| compound | symmetry | functional | remark | result |
|---|---|---|---|---|
| Sn2GeS4 | P21/c | r2SCAN+rVV10 | - | shear modulus 13.2 GPa; Young's modulus 32.8 GPa; Poisson ratio 0.25; density 4.17 g/cm³; hydrostatic bulk modulus 21.3 GPa; universal anisotropy index 0.29 |
| VCoRbF6 | C2/c | r2SCAN+U | - | magnetisation 0.083 T |
| Y6RhGa2 | P-62m | DFT (r2SCAN) | - | shear modulus 27.0 GPa; Young's modulus 71.2 GPa; Poisson ratio 0.32; density 5.57 g/cm³; hydrostatic bulk modulus 64.7 GPa; universal anisotropy index 0.58 |
| NbCu2NdBa2O8 | P4/mmm | DFT (r2SCAN) | 4f levels left out; 4f moments left out | gap slope with pressure 7.0 meV/GPa; calculated gap slope with log volume -0.91 eV; calculated least direct gap slope with log volume 0.49 eV; log moment slope with log volume 0.11; hydrostatic bulk modulus 130 GPa |
| HgNpS2 | P-3m1 | r2SCAN+rVV10 | - | magnetisation 0.31 T |
| Ir2La6O | P21/c | DFT (r2SCAN) | - | elastic constant (C46) 1.0 GPa |
| GaInMo4C2 | P-6m2 | DFT (r2SCAN) | - | mean Bader charge (Mo) 0.83 e; mean Bader charge (In) -0.12 e; mean Bader charge (Ga) -0.26 e; mean Bader charge (C) -1.48 e |
| CuTeF6 | C2/c | r2SCAN shifted to the HSE06 gap | - | refractive index at long wavelengths 1.80; electronic permittivity 3.23; refractive index at 589 nm 1.89; birefringence at long wavelengths 0.129; birefringence at 589 nm 0.172; Abbe number 8.2 |
| MoCo2Si | P4/mmm | DFT (r2SCAN) | - | mean Bader charge (Co) -0.54 e; mean Bader charge (Mo) 0.49 e; mean Bader charge (Si) 0.59 e |
| CuLaAsP | Imm2 | DFT (r2SCAN) | - | plasma frequency 2.74 eV; rms Fermi velocity 5.41 ×10⁵ m/s; resistivity times mean free path 36.4 ×10⁻¹⁶ Ω m²; lowest plasma frequency 2.44 eV; highest plasma frequency 2.91 eV; resistivity times mean free path along best axis 33.7 ×10⁻¹⁶ Ω m² |
| Al2Ga2AgMg2 | C2/m | DFT (r2SCAN) | - | permittivity at 633 nm (ε1) -17; permittivity at 633 nm (ε2) 27 |
| KTa3O6(TeO3)2 | Pbcm | DFT (r2SCAN) | - | electrons per atom (filled shells, Te 5p) 1.8; band centre from the valence band top (filled shells, Te 5p) -4.18 eV; electrons per atom (filled shells, O 2p) 4.9; band centre from the valence band top (filled shells, O 2p) -2.48 eV |
| Nb3VSn2C2 | P3m1 | DFT (r2SCAN) | - | elastic constant (C11) 229 GPa; elastic constant (C12) 72.5 GPa; elastic constant (C13) 135 GPa; elastic constant (C33) 262 GPa; elastic constant (C44) 100 GPa; elastic constant (C14) 2.9 GPa |
| GaInPtCa | C2/m | DFT (r2SCAN) | - | states at the Fermi level 0.39 per eV per atom |
| La8GeAs3Se4 | R-3m | r2SCAN+rVV10 | - | interband ε2 (0.5 eV) 1.4; interband ε2 (0.75 eV) 0.60; interband ε2 (1 eV) 0.42; interband ε2 (1.25 eV) 1.4; interband ε2 (1.5 eV) 3.9; interband ε2 (2 eV) 3.6 |
| BiIn2Au8 | P-1 | DFT (r2SCAN) | - | electrons per atom (filled shells, Au 5d) 9.7; band centre from the Fermi level (filled shells, Au 5d) -4.49 eV; electrons per atom (filled shells, In 5s) 1.4; band centre from the Fermi level (filled shells, In 5s) -5.63 eV; electrons per atom (filled shells, In 5p) 2.2; band centre from the Fermi level (filled shells, In 5p) -3.92 eV |
| Al7Zr6 | R-3m | DFT (r2SCAN) | - | permittivity at 633 nm (ε1) -2.0; permittivity at 633 nm (ε2) 27 |
| MgPt4 | I4/m | DFT (r2SCAN) | - | magnetic moment 0.09 μB/atom |
| In5Zr2Mg | Pbam | DFT (r2SCAN) | - | resistivity times mean free path along worst axis 20.1 ×10⁻¹⁶ Ω m² |
| NpLiNSe | R-3m | hybrid DFT (HSE06) | - | calculated band gap 1.88 eV |
| Sn3AlAg12 | P4/mmm | DFT (r2SCAN) | - | unscreened plasma energy of free electrons 7.20 eV; least unscreened plasma energy over polarisations 6.67 eV; plasmonic quality −ε1/ε2 at 633 nm 2.6; sunlight absorbed by an opaque piece 20 %; daylight through a 10 nm film 42 %; width of hyperbolic range 0.00 eV |
| Sn9InLa2 | P4/mmm | DFT (r2SCAN) | - | electrons per atom (filled shells, In 5p) 1.6; band centre from the Fermi level (filled shells, In 5p) -4.76 eV; electrons per atom (filled shells, Sn 5s) 1.6; band centre from the Fermi level (filled shells, Sn 5s) -6.86 eV; electrons per atom (filled shells, Sn 5p) 2.4; band centre from the Fermi level (filled shells, Sn 5p) -2.89 eV |
| MoB2O6 | Ibam | DFT (r2SCAN) | - | distance to the next valence band 0.13 eV |
| HgMgAcH | P4/nmm | DFT (r2SCAN) | - | formation energy -0.54 eV/atom |
| PdLa2Te | Cmcm | r2SCAN+rVV10 | - | shear modulus 23.9 GPa; Young's modulus 63.7 GPa; Poisson ratio 0.33; density 7.16 g/cm³; hydrostatic bulk modulus 63.5 GPa; universal anisotropy index 1.1 |
| Pt5PdSc4 | C2/m | DFT (r2SCAN) | - | interband ε2 (3 eV) 14; interband ε2 (5 eV) 9.9 |
| LiInSn2Cl6 | R3 | r2SCAN+rVV10 | - | electron effective mass 1.00 m_e |
| CuPO3F·2H2O | P21/c | r2SCAN+rVV10 | - | elastic constant (C46) -8.6 GPa |
| NbNiIr2 | P4/mmm | DFT (r2SCAN) | - | permittivity at 633 nm (ε1) 16; permittivity at 633 nm (ε2) 47 |
| Al2PtPdLa2 | Pmc21 | DFT (r2SCAN) | - | unscreened plasma energy of free electrons 2.40 eV; least unscreened plasma energy over polarisations 1.85 eV; lowest plasmon 13.07 eV; plasmonic quality −ε1/ε2 at 633 nm 0.08; sunlight absorbed by an opaque piece 42 %; daylight through a 10 nm film 26 % |
| GaZnCu2Ca | Imm2 | DFT (r2SCAN) | - | bulk modulus 76 GPa |
| ordered Ba1.5Sr0.5Ga | Pmc21 | DFT (r2SCAN) | - | states at the Fermi level 0.97 per eV per atom |